[rev-vdW-DF2] C7GePb8 [P3m1, No. 156], at 6 GPa: density of states within about 0.4 eV of the Fermi level = 0.210 states/eV per atom